Simulation summary

m-HfO2, complex formed by an aluminum dopant on a hafnium site and copper in an interstitial position, defect charge of 0 by r2SCAN (remark: such values missed their lab check) => O 1s binding energy shift from the defect-free crystal in the initial-state approximation, for one atom 1.7 Å from the defect centre (lower value of 2 site types at this distance) 0.12 eV, O 1s BE(defective) − BE(pristine), initial state only, single atom, higher-valued of 2 kinds of site at 1.7 Å from the defect centre 0.18 eV, ΔE_B(O 1s) w.r.t. perfect bulk (initial-state approx., 1 atom, 2.0 Å from defect center) 0.06 eV, O 1s binding energy shift from the defect-free crystal in the initial-state approximation, for one atom 2.6 Å from the defect centre (lower value of 2 site types at this distance) -0.65 eV, O 1s BE(defective) − BE(pristine), initial state only, single atom, higher-valued of 2 kinds of site at 2.6 Å from the defect centre -0.02 eV, initial-state O 1s core-level shift (CLS) in binding energy vs. pristine bulk, mean over 2 atoms 2.8 Å from the defect centre -0.09 eV